Calculated properties

Calculations on ordered Sc0.8Al0.2N (I4/m) with DFT-PBEsol yield an E_f of -1.85 eV/atom.
Calculations on SnZn3Te4 (I-42m) with DFT (LDA) yield an E_f of -0.22 eV/atom.
Calculations on Sn2CuBaGe (I4mm) with SevenNet-0 (machine-learned potential) yield an E_f of -0.43 eV/atom.
Calculations on InCuMgTe2S (Cm) with optPBE-vdW (remark: doubtful: it includes the strain energy of another functional's geometry) yield an E_f of -0.57 eV/atom.
With DFT-PBEsol, we obtain for ScCdS2 (R-3m) an E_f of -1.21 eV/atom.
With hybrid DFT (HSE06), we obtain for TaNb2Au3 (P4/mmm) (remark: doubtful: it includes the strain energy of another functional's geometry) an E_f of -0.05 eV/atom.
Calculations on Al2Ga3N4P (R3m) with hybrid DFT (HSE06) yield an E_f of -0.69 eV/atom.
Calculations on InLaAl2Si (I4mm) with optB88-vdW yield an E_f of -0.30 eV/atom.
Calculations on NbK2SbO6 (Fm-3m) with DFT (r2SCAN) yield an E_f of -2.32 eV/atom.
Calculations on BiZn2Sr2SbF2 (P4mm) with BLYP yield an E_f of -1.86 eV/atom.
With DFT (r2SCAN), we obtain for Rh5Ta (P-62m) an E_f of -0.37 eV/atom.
With hybrid DFT (HSE06), we obtain for ThRbCsGeS4 (P2/m) an E_f of -1.38 eV/atom.
With PET-OMat-S (machine-learned potential), we obtain for Si3Ge2Sn (P3m1) an E_f of 0.10 eV/atom.
Calculations on Zn3S2Se (Imm2) with DFT (r2SCAN) yield an E_f of -0.94 eV/atom.
With RPA@r2SCAN, we obtain for W2Nb5 (R-3m) an E_f of -0.02 eV/atom.
With DFT-PBEsol, we obtain for Ti2Cu3Ga (R-3m) an E_f of -0.22 eV/atom.
Calculations on AlNb2C (R-3m) with PET-OMat-S (machine-learned potential) yield an E_f of -0.44 eV/atom.
With r2SCAN+D3(BJ)+SOC, we obtain for ordered GaAs0.4Sb0.6 (R3m) (remark: doubtful: it includes the strain energy of another functional's geometry) an E_f of -0.27 eV/atom.
Calculations on Na2CsSbSe2S2 (Fmm2) with DFT (LDA) (remark: doubtful: it includes the strain energy of another functional's geometry) yield an E_f of -0.82 eV/atom.
With PET-OMat-S (machine-learned potential), we obtain for Pd3CaGe (P4mm) an E_f of -0.67 eV/atom.
Calculations on NiPtAu8 (P4/m) with WC (remark: doubtful: it includes the strain energy of another functional's geometry) yield an E_f of 0.05 eV/atom.
With revTPSS, we obtain for Al4BSb5 (R3m) (remark: doubtful: it includes the strain energy of another functional's geometry) an E_f of 0.12 eV/atom.
Calculations on AlCo6P4 (P-6m2) with DFT (LDA) yield an E_f of -0.73 eV/atom.
Calculations on In4RhIrSr2 (Amm2) with vdW-DF2 (remark: doubtful: it relaxed to a cell whose proportions differ from the given one's by over 8%) yield an E_f of -0.47 eV/atom.